{"compound": "RhIn2", "space_group": "Fddd", "method": "DFT-r2SCAN", "lattice constant a [Å]": 5.312, "lattice constant b [Å]": 9.942, "lattice constant c [Å]": 18.05, "density [g/cm³]": 9.268, "mean distance to the nearest neighbour [Å]": 2.727}
{"compound": "intermetallic Pd3Au2AgIn2", "space_group": "R3m, no. 160", "method": "DFT-HSE06", "formation energy [eV per atom]": -0.44}
{"compound": "Pt4ZrSTe9", "space_group": "Cm", "system": "on the lattice of Hf4ZrSTe9", "method": "r2SCAN+rVV10", "density of states within about 0.4 eV of the Fermi level [states/eV per atom]": 0.246}
{"compound": "titanium tantalum indium carbide (Ti3TaIn2C2)", "space_group": "P3m1, no. 156", "method": "DFT-PBEsol", "volume [Å³ per atom]": 14.8}
{"compound": "intermetallic Ni3AgSn3", "space_group": "Cm, no. 8", "method": "DFT-PBEsol", "lattice constant a [Å]": 12.02, "lattice constant b [Å]": 4.085, "lattice constant c [Å]": 5.052, "density [g/cm³]": 9.021, "mean distance to the nearest neighbour [Å]": 2.546, "β of the conventional cell [°]": 108.2}
{"compound": "HfNbZn6", "space_group": "P4/mmm", "method": "SevenNet-l3i5 (machine-learned potential)", "bulk modulus [GPa]": 119}
{"compound": "CuGaSeTe", "space_group": "R3m, no. 160", "method": "DFT (LDA)", "remark": "doubtful", "mean Fermi velocity [10⁵ m/s]": 4.159}
{"compound": "silver zinc tin sulfide (Ag2ZnSnS4)", "space_group": "Fmm2, no. 42", "method": "DFT-PBEsol", "lattice constant a [Å]": 7.741, "lattice constant b [Å]": 7.743, "lattice constant c [Å]": 11.88, "density [g/cm³]": 4.927, "mean distance to the nearest neighbour [Å]": 2.392, "observed": "Ag2ZnSnS4 (pirquitasite, I-4): density = 4.822 g/cm³ (calculated from X-ray cell, X-ray diffraction)"}
{"compound": "intermetallic Ta2W2Ir", "space_group": "I4/mmm, no. 139", "method": "PET-OMat-S (machine-learned potential)", "remark": "without LO-TO splitting", "highest zone-center phonon [cm⁻¹]": 197}
{"compound": "Cd3Hg3S2Se4", "space_group": "P3m1, no. 156", "method": "Stillinger-Weber (force field)", "bulk modulus [GPa]": 56}
{"compound": "Cs2TlAlCl6", "space_group": "Fm-3m", "system": "-1.5% biaxial strain in the (111) plane", "method": "DFT-PBEsol", "remark": "doubtful", "electron effective mass [electron masses]": 0.40}
{"compound": "K2Au4AsP", "space_group": "P1, no. 1", "method": "vdW-DF-cx", "remark": "doubtful: it includes the strain energy of another functional's geometry", "energy relative to the I-4 order [meV/atom]": 1.825}
{"compound": "β-SnS", "space_group": "Cmcm", "system": "+0.8% uniaxial strain along [010]", "method": "r2SCAN+rVV10", "lattice constant a [Å]": 4.062, "lattice constant b [Å]": 11.65, "lattice constant c [Å]": 4.065, "density [g/cm³]": 5.204, "mean distance to the nearest neighbour [Å]": 2.578, "shortest distance from Sn to its first shell of neighbours [Å]": 2.578, "observed": "unstrained SnS (Pnma): density = 5.08 g/cm³ (288 to 298 K)"}
{"compound": "titanium vanadium molybdenum oxide (TiVMo2O6)", "space_group": "R3, no. 146", "method": "DFT-PBEsol", "remark": "doubtful", "volume [Å³ per atom]": 10.2}
{"compound": "Pb2Cd2SeTe3", "space_group": "I4/mmm", "system": "on the lattice of Sn2Cd2SeTe3", "method": "DFT-HSE06", "computed band gap [eV]": 0.00}
{"compound": "Ca5S4Se", "space_group": "C2/m", "method": "DFT-HSE06", "shortest distance from Se to its first shell of neighbours [Å]": 2.918, "longest distance from Se to its first shell of neighbours [Å]": 2.925}
{"compound": "iridium germanide (Ir3Ge)", "space_group": "Pm-3m, no. 221", "method": "MS2", "formation energy [eV per atom]": 0.02}
{"compound": "C22H12N2O2S", "space_group": "P-1", "method": "HSE06+D3(BJ)", "remark": "doubtful", "hole mass (harmonic mean over directions) [m_e]": 6.198}
{"compound": "AlNF", "space_group": "C2/m, no. 12", "system": "lattice fixed to that of InNF", "method": "rVV10", "hole mass (harmonic mean over directions) [m_e]": 0.908}
{"compound": "barium zirconium nitride (BaZrN2)", "space_group": "P4/nmm, no. 129", "method": "r2SCAN+rVV10", "volume [Å³ per atom]": 18.1}
{"compound": "SbTeBr", "space_group": "P3m1", "system": "on the lattice of SbSeBr", "method": "HSE06+D3", "computed smallest direct gap [eV]": 1.303, "median energy of the optical transitions [eV]": 3.909}
{"compound": "MnRu2Zn", "space_group": "R-3m", "method": "SOGGA11", "density of states within about 0.4 eV of the Fermi level [states/eV per atom]": 1.104, "largest spin moment on one atom [μB]": 2.344}
{"compound": "Ag2Sb2MnSe6", "space_group": "C2/m, no. 12", "system": "lattice fixed to that of Ag2Sb2MnS6", "method": "MS0", "magnetic moment [μB per atom]": 0.38}
{"compound": "Hg3CdS2Se2", "space_group": "Cmm2, no. 35", "method": "DFT-r2SCAN", "density [g/cm³]": 7.015, "mean distance to the nearest neighbour [Å]": 2.592, "lattice constant a [Å]": 8.548, "lattice constant b [Å]": 8.556, "lattice constant c [Å]": 6.060, "mean distance from the Cd site to its 4 nearest neighbours [Å]": 2.606}